First-principles data

* NbS in Cmcm: PBEsol ρ(300 K) 34 μΩ-cm
* Ag<sub>2</sub>AuMg<sub>4</sub> in R-3m: PBEsol ρ(300 K) 6 μΩ-cm
* TaTiRu4Rh2 in P4/mmm: r²SCAN ρ(300 K) 17 μΩ-cm
* Zr<sub>3</sub>LaN<sub>4</sub> in Cmmm: r²SCAN ρ(300 K) 23 μΩ-cm